Calculated properties

Within r2SCAN+rVV10, the reaction O-In(NMe2)2* + H2O → O-In(NMe2)(OH)* + HNMe2 (co-reactant's ligand exchange; following O-H* + In(NMe2)3 → O-In(NMe2)2* + HNMe2; the grafted In is bonded to one O and one OH of the surface) on hydroxylated α-cristobalite SiO2(101) (single silanols, 4.9 OH/nm²) (1.63 nm² surface cell) (remark: the starting surface has a lower form; charges from the smooth valence density) is found to have a net charge on the reacting In atom from Bader analysis of the transition state of 1.76 e and a net charge on the reacting N atom from Bader analysis of the transition state of -1.19 e.
Within r2SCAN+rVV10, the reaction H2(g) + Cl* → H* + HCl(g) (exchange with a surface group; the molecule's H atom bonds to the surface group's Cl atom, and the rest of the molecule stays on the surface) at a surface In atom on otherwise clean mixed-dimer InP(001)-(2×4) surface (next to an H-covered P atom, in-plane cell area 2.77 nm²) is found to have a qB(reacting In, TS) of 0.66 e and a qB(reacting Cl, TS) of -0.64 e.
The etch step *InCl + HCl(g) → *InCl-Cl + H (on 1 O) (HCl splitting its H-Cl bond; once the site has reacted with 1 HCl) on unterminated a-InGaZnO4 slab (site containing one In initially bound to O atoms 1.96, 2.01, 2.13 and 2.22 Å away, 1.16 nm² slab cell) was studied in r2SCAN+rVV10 (remark: one patch of a glass that a learned potential made; the reference surface relaxed to a lower form; the saddle may be that of another motion; the site starts with other ligands than the equation's; charges from the smooth valence density), where its AIM atomic charge of the reacting In at the TS geometry equals 1.84 e, its AIM atomic charge of the reacting O at the TS geometry equals -1.17 e, its AIM atomic charge of the reacting Cl at the TS geometry equals -0.28 e and its AIM atomic charge of the reacting H at the TS geometry equals 0.34 e.